DFT results

tetragonal MgPt₅Sn (P4/mmm, no. 123) by PET-OMat-S (machine-learned potential) -> formation energy -0.5 eV per atom
monoclinic ordered Ta₀.₅Nb₀.₅N (Pm, no. 6), Pm-ordered, unlike-pair fraction 42% by DFT (PBEsol) -> formation energy -1.4 eV per atom
monoclinic CaCuF₆ (C2/m, no. 12) by DFT (PBEsol) -> formation energy -2.1 eV per atom
Ca2Cu3AlGe4 (P-4m2) by PET-OMat-S (machine-learned potential) -> formation energy -0.4 eV per atom
Ca5Mg4Al (P4/mmm) by rev-vdW-DF2 (remark: doubtful: it includes the strain energy of another functional's geometry) -> formation energy -0.2 eV per atom
tetragonal Tl₂InBi₃ (P4/mmm, no. 123) by DFT (PBEsol) -> formation energy 0.0 eV per atom
cubic VSi (P2₁3, no. 198) by RPA@r2SCAN -> formation energy -0.4 eV per atom
orthorhombic Ba₃Cu (Cmmm, no. 65) by hybrid DFT (HSE06) -> formation energy 0.1 eV per atom
trigonal SrMgLi₂Ga₂ (P3̄m1, no. 164) by OFR2 (remark: doubtful: it includes the strain energy of another functional's geometry) -> formation energy -0.3 eV per atom
tetragonal ordered Sn₀.₅Si₀.₂₅Ge₀.₂₅O₂ (I4̄m2, no. 119) by SevenNet-l3i5+D3(BJ) (machine-learned potential) -> formation energy -1.9 eV per atom
TaRh5 (Cmmm) by SCAN+rVV10 -> formation energy -0.4 eV per atom
rhombohedral NiPtF₆ (R3̄, no. 148) by DFT (r2SCAN) -> formation energy -1.8 eV per atom
C12H14Cl2P2O8 (P-1) by HSE06+D3(BJ) (remark: doubtful: it includes the strain energy of another functional's geometry) -> formation energy 0.0 eV per atom
monoclinic IrCoNi₂Al₄ (Cm, no. 8) by PET-OMat-S (machine-learned potential) -> formation energy -0.7 eV per atom
orthorhombic Li₂HgSnS₂Te₂ (Ama2, no. 40) by DFT (LDA) (remark: doubtful: it includes the strain energy of another functional's geometry) -> formation energy -0.5 eV per atom
rhombohedral ordered CdS₀.₂₅Se₀.₅Te₀.₂₅ (R3m, no. 160) by DFT (PBEsol) -> formation energy -0.5 eV per atom
tetragonal Ba₂CoNaN (P4/mmm, no. 123) by DFT (r2SCAN) -> formation energy -0.1 eV per atom
trigonal SrFe₂Se₆ (P3̄1m, no. 162) by DFT (r2SCAN) (remark: doubtful: the cells may be in different spin or electronic states, so their differences needn't come from the stated change) -> formation energy -0.5 eV per atom
AlHBrI (P-3m1) by DFT (r2SCAN) (remark: doubtful: it includes the strain energy of another functional's geometry) -> formation energy -0.2 eV per atom
In3Al2As5 (R-3m) by DFT (r2SCAN) -> formation energy -0.2 eV per atom
tetragonal Pt₆CoSi₇ (P4/mmm, no. 123) by MACE-MPA-0 (machine-learned potential) (remark: doubtful: it relaxed to a cell whose proportions differ from the given one's by over 8%) -> formation energy -0.2 eV per atom
tetragonal BaCu₂P₂ (I4/mmm, no. 139) by PET-OMat-S (machine-learned potential) -> formation energy -0.5 eV per atom
rhombohedral ordered Zn₀.₅Cd₀.₅Te (R3m, no. 160) by DFT (r2SCAN) -> formation energy -0.5 eV per atom
AuCu6In (P-6m2) by optB88-vdW (remark: doubtful: it includes the strain energy of another functional's geometry) -> formation energy 0.0 eV per atom
Ca2NiCd3Ga4 (P-4m2) by rVV10 (remark: doubtful: it includes the strain energy of another functional's geometry) -> formation energy -0.2 eV per atom
monoclinic WTiTa₂O₈ (Cm, no. 8) by DFT (r2SCAN) -> formation energy -2.8 eV per atom
tetragonal Ag₆CdGa (P4/mmm, no. 123) by hybrid DFT (HSE06) -> formation energy 0.0 eV per atom
tetragonal Ca₅Au₄In (P4/mmm, no. 123) by SevenNet-0 (machine-learned potential) -> formation energy -0.8 eV per atom
hexagonal ZrWMo₂S₈ (P6̄m2, no. 187) by MS-B86bl (remark: doubtful: it includes the strain energy of another functional's geometry) -> formation energy -0.8 eV per atom
tetragonal Au₆InSb (I4/mmm, no. 139) by SevenNet-0 (machine-learned potential) -> formation energy 0.0 eV per atom
monoclinic Pb₇S₅Se₂ (C2/m, no. 12) by r2SCAN+rVV10 -> formation energy -0.7 eV per atom
cubic ScAgIn₂ (Fm3̄m, no. 225) by SevenNet-l3i5 (machine-learned potential) -> formation energy -0.2 eV per atom